Calculated properties

cubic PrB₆(111) grown on rhombohedral Bi₂Te₂Se(0001) / r2SCAN+rVV10 / minimum interfacial distance: 2.89 angstrom / dipole-induced potential shift at the interface: -0.113 eV
cubic Ca(111) grown on orthorhombic Ca₃SiO(110), coincidence cell 3 / r2SCAN+rVV10 / minimum interfacial distance: 2.43 angstrom / dipole-induced potential shift at the interface: 0.510 eV